DFT results

## CoO3RbTl2 (Pmmn)
r2SCAN meta-GGA results
magnetic moment per atom: 0.00 μB per atom

## cubic perovskite BaO3Ti
GW (G0W0 from PBE) results
calculated direct band gap: 3.158 eV
expt.: band gap 3.41 eV (thermal gap from high-temperature equilibrium conductivity (above 600 C), conductivity minimum vs PO2)

## Eu2OSe (R-3m)
DFT (PBE) results
density ρ: 7.660 g/cc
avg. NN distance rNN: 2.713 Å
lattice parameter a: 3.902 Å
unit-cell edge length c: 19.67 Å
mean bond length between the O site and its 6 nearest neighbours: 2.630 Å

## SnGeBi4Se8 (C2/m)
rVV10 results
remark: doubtful: the gap is so narrow that the bands may be inverted
direction-averaged hole mass mh (harmonic mean): 0.159 m_e

## 3R-MoSSe (R3m)
optB88-vdW results
average volume per atom: 19.9 Å³ per atom

## FMnSbSr (P4/nmm)
RPBE results
magnetic moment per atom: 0.00 μB per atom

## NiPt (Pm-3m)
DFT-LDA results
electronic density of states near the Fermi level (within about 0.2 eV): 1.650 states/eV per atom
mean Fermi speed: 3.221 10⁵ m/s
relative energy E_rel vs. the CuPt-type polymorph: 17.35 meV/atom

## AgCoCu3 (Imm2), -0.5% [010] uniaxial strain
DFT (PBE) results
electronic density of states near the Fermi level (within about 0.2 eV): 0.903 states/eV per atom
electron spin polarization in an energy window around EF: -64.86 %
highest spin moment of any atom: 1.618 Bohr magnetons
total energy per atom referenced to zero strain: 0.045 meV/atom
tension-positive uniaxial stress: -0.170 GPa

## zinc-blende InP (F-43m), -2% biaxial strain in the (001) plane
CHGNet 0.3.0 (machine-learned potential) results
total energy per atom referenced to zero strain: 2.403 meV/atom
average in-plane normal stress (+ tensile, − compressive): -0.663 GPa

## N3Ta5W (Cm), biaxially strained by -1% in the (100) plane
SCAN results
electronic density of states near the Fermi level (within about 0.2 eV): 0.418 states/eV per atom

## Mg4CdPdAs4 (Pm)
DFT (PBEsol) results
electronic density of states near the Fermi level (within about 0.2 eV): 0.296 states/eV per atom

## MgHgZn4S6 (R3m)
DFT (PBEsol) results
electron effective mass: 0.16 m_e

## As3AuB3 (Pm)
GFN1-xTB (tight binding) results
min. optical phonon freq. at Γ (imag. as negative): -153.4 cm^-1

## LiMgSn (F-43m)
PET-OMat-S (machine-learned potential) results
remark: without LO-TO splitting
maximum zone-center phonon frequency (no LO-TO splitting): 374 cm^-1

## CuFeO8S2 (C2/m)
DFT (PBEsol) results
magnetic moment per atom: 0.38 μB per atom

## FePd (R-3m)
PET-OMat-S (machine-learned potential) results
average volume per atom: 13.9 Å³ per atom